First-principles data

When BaMgAu₂Ga₂ (space group P-3m1, trigonal) is calculated with DFT-r2SCAN, the width of hyperbolic range is 0.61 eV and the mean interband ε2 from 800 to 2500 nm is 18.
When NpB4 (space group P4/mbm) is calculated with DFT-r2SCAN, the net moment is 0.00 μB per atom.
When Pd₂InSn (space group Imma, orthorhombic) is calculated with DFT-r2SCAN, the volume is 18.7 Å³ per atom.
When NiAs-type nickel(II) telluride (space group P6₃/mmc, hexagonal) is calculated with DFT-r2SCAN, the wavelength (dip in reflectance) is 410 nm and the reflectance (dip in reflectance) is 32 %.
We ran DFT-r2SCAN on TiNbZnSn (space group Pmmm, orthorhombic) and found that its interband ε2 (0.5 eV) is 55, its interband ε2 (0.75 eV) is 54, its interband ε2 (1 eV) is 31, its interband ε2 (1.25 eV) is 24, its interband ε2 (1.5 eV) is 18 and its interband ε2 (2 eV) is 17.
When YCo₃Si₂ (space group Imma, orthorhombic) is calculated with DFT-r2SCAN, the plasma frequency is 2.69 eV, the rms Fermi velocity is 3.63 ×10⁵ m/s, the resistivity times mean free path is 26.7 ×10⁻¹⁶ Ω m², the lowest plasma frequency is 1.92 eV, the highest plasma frequency is 3.74 eV and the resistivity times mean free path along best axis is 16.0 ×10⁻¹⁶ Ω m².
When Fe₄Co (space group I4/m, tetragonal) is calculated with DFT-r2SCAN, the nearest neighbours (Fe–Co) is 2.44 Å.
We ran r²SCAN + SOC on Cu15Nb2V3Se20 (space group P-42m) and found that its valence spin splitting is 0.00 meV and its conduction spin splitting is 0.00 meV.
We ran DFT-r2SCAN on PdCu₅Au₆ (space group Immm, orthorhombic) and found that its interband ε2 (3 eV) is 8.0 and its interband ε2 (5 eV) is 4.8.
We ran r²SCAN+U on Sr₄Fe₃MoO₁₂ (space group Im-3m, cubic) and found that its electrons per atom (filled shells, Fe 3d) is 5.6, its band centre from the valence band top (filled shells, Fe 3d) is -5.93 eV, its electrons per atom (filled shells, Mo 4d) is 3.3, its band centre from the valence band top (filled shells, Mo 4d) is -5.58 eV, its electrons per atom (filled shells, O 2p) is 5.1 and its band centre from the valence band top (filled shells, O 2p) is -2.91 eV.
We ran DFT-r2SCAN on Ca₃Sn₂Si₄O₁₄ (space group C2/c, monoclinic) and found that its energy above hull is 75 meV/atom, its cohesive energy is 5.92 eV/atom, its density is 3.85 g/cm³ and its formation energy with spin-orbit coupling is -2.821 eV/atom.
We ran DFT-r2SCAN on Mg₅CuAg₆ (space group Immm, orthorhombic) and found that its colour CIELAB (L*) is 85, its colour CIELAB (a*) is 5, its colour CIELAB (b*) is -8 and its colour CIELAB (C*) is 9.
We ran DFT-r2SCAN on La2PtCu2 (space group C2/m) and found that its width of hyperbolic range is 0.00 eV and its mean interband ε2 from 800 to 2500 nm is 42.
When Mg₄PdPt (space group C2/m, monoclinic) is calculated with DFT-r2SCAN, the interband ε2 (3 eV) is 8.6 and the interband ε2 (5 eV) is 3.8.
We ran r²SCAN+rVV10 on K₄TlI₅ (space group I4/m, tetragonal) and found that its energy of formation is -1.50 eV per atom.
When Zr₃SbSe₈ (space group R-3m, rhombohedral) is calculated with r²SCAN+rVV10, the width of hyperbolic range is 0.16 eV and the mean interband ε2 from 800 to 2500 nm is 3.0.